| Crystal | Space group | Case | Method | Remark | Result |
|---|---|---|---|---|---|
| Ba2AuO2I | No. 166 | - | BEEF-vdW | - | volume per atom 30.1 Å3/atom |
| Fe9Al7In5 | P1 | - | HSE06 hybrid DFT | doubtful: it includes the strain energy of another functional's geometry | ΔE_mix vs. C2/m Fe3Al4 and C2/m Fe3In4 60.06 meV/atom |
| BeP2 (beryllium diphosphide) | No. 92 | (001)-oriented surface, 12.7 Å thick layer | HSE06 hybrid DFT | - | average nearest-neighbor distance 2.134 angstrom; slab thickness between the outermost nuclei 11.31 angstrom; minimum nearest-neighbour distance 2.102 angstrom |
| Ba2Pt4Cu5Au | No. 65 | - | DFT (PBEsol) | - | aggregate compressional wave velocity VP 3.852 km s⁻¹; vt (polycrystal) 1.935 km s⁻¹; elastic-constant Debye temperature TD 247.3 K |
| CaCo2SiGe | No. 107 | indium on the germanium site (In_Ge), 11.1% In-doped | HSE06 hybrid DFT | - | density of states N(E) averaged over approximately EF ± 0.4 eV 0.243 states/eV per atom |
| HfTa6Mo2 | No. 12 | - | rev-vdW-DF2 | doubtful: it includes the strain energy of another functional's geometry | E_f -0.09 eV/atom |
| Ti5In4 | I4/mmm | (110) surface, 14.3 Å film | HSE06 hybrid DFT | - | workfunction 4.54 eV |
| Zr3Ni4SiGe3 | No. 44 | - | MACE-MPA-0 (machine-learned potential) | - | polycrystalline shear modulus in the Voigt-Reuss-Hill approximation 89.80 GPa; Young's modulus E in the Hill approximation 226.7 GPa; highest zone-center phonon frequency of the computed cell 352.7 cm⁻¹; ΔE_mix vs. Immm Zr3Ni4Ge4 and Immm Zr3Ni4Si4 12.97 meV/atom; ν (Hill average) 0.262; aggregate compressional wave velocity VP 6.073 km s⁻¹ |